Simulation summary

Fe1 Mn3 [Immm] by r²SCAN+rVV10 => magnetisation μ₀M with spins free to rotate 0.00 T